- free-standing (111) slab of monoclinic (P21/c) HfO2 with 4 cation layers, uncovered surfaces: one-shot HSE06 on r2SCAN+rVV10 orbitals and geometries (remark: not checked against measurements; the k-mesh can miss a band edge) average bulk-based EA of the two surfaces 2.36 eV
- a free-standing (-111) film of 5 cation layers cut from monoclinic (P21/c) Hf0.5Zr0.5O2, Hf and Zr in alternate planes, at +3% biaxial strain, bare: r2SCAN+rVV10 (remark: not checked against measurements; the k-mesh can miss a band edge) average bulk-based EA of the two surfaces 2.71 eV
- a free-standing (001) film of 6 cation layers cut from monoclinic (P21/c) ZrO2, at +1.5% biaxial strain, bare: HSE06 on r2SCAN+rVV10 geometries (remark: not checked against measurements; the k-mesh can miss a band edge) average bulk-based EA of the two surfaces 3.02 eV